Q: What does PBE give for AlBNP (P3m1, #156) (biaxially strained by +2% in the (0001) plane)?
A: The strain-induced change in total energy is 11.52 meV atom⁻¹ and the average in-plane stress (σ$_{xx}$ + σ$_{yy}$)/2 (tensile > 0) is 7.760 GPa.